DFT results

Zr6SiBi2 (P-62m); DFT-r2SCAN; unscreened free-carrier plasma energy ħω_p 1.80 eV; unscreened plasma energy (minimum over polarisation directions) 1.75 eV; lowest bulk plasmon energy 16.70 eV; plasmonic quality factor −ε_1/ε_2 at 633 nm 0.16; solar energy absorption of an opaque layer 46 %; visible light transmittance of a 10 nm film 30 %
Li2AgZnF6 (P1); DFT-r2SCAN; theoretical direct band gap 1.17 eV